Simulation summary

crystal & system & method & remark & adsorption energy (negative if bound) [eV] \\
\hline
CO/a-SiO$_2$ (dried surface, strained exposed Si, 1.4 free OH nm⁻²) & non-dissociative adsorption, θ = 0.69 nm⁻² & rev-vdW-DF2//r2SCAN+rVV10 & the same calculation in r2SCAN+rVV10 missed its lab check; one small patch, and a learned potential made the glass; the surface is metastable, as it has a lower form; at best metastable, as a reacted form is lower in r2SCAN+rVV10 & -0.23 \\